[r²SCAN] beta-trisilicon tetranitride, complex formed by O substituting for N and Ge substituting for Si, charge -1, on the N site with 3 Si at 1.73 Å: Bader charge of one N atom 1.8 Å from the defect center = -2.15 e, N Bader charge (mean of 2 atoms, 1.9 Å from defect centre) = -2.15 e, Bader charge of one Si atom 2.8 Å from the defect center = 3.11 e, Bader charge of one Si atom 2.9 Å from the defect center = 3.15 e, Si Bader charge (mean of 3 atoms, 3.0 Å from defect centre) = 3.12 e, Bader charge of one N atom 3.1 Å from the defect center = -2.33 e